Q: What does PBEsol+DMFT give for orthorhombic B2 Co3 Ni1 in Fmm2, No. 42?
A: The long-time d-shell moment in the paramagnet (maximum over sites) is 0.464 μB, the largest instantaneous d-electron local moment is 1.491 μB and the quasi-particle mass in units of the bare band mass is 1.741.

Q: What does optB88-vdW give for the (010) surface plane of monoclinic Ga1 In2 P2 Sb1 in Cm, No. 8 (film thickness 6.3 Å)?
A: The electron affinity is 4.7 eV.